DFT results

Crystal	Symmetry	System	Theory	Result
ScNiIn	Pmma	(311) surface plane, spin polarisation off	r2SCAN	surface energy 1.31 J/m²
RbKLa2S4	Pnma	-	r2SCAN+rVV10	formation energy -2.19 eV per atom